First-principles data

r2SCAN run on Mo8O15N in P1, #1 finished: lightness L* = 52, b* = 0.0, minimum plasma energy over polarizations = 1.88 eV, Ep,mid/Ep,max of the three principal plasma energies = 0.89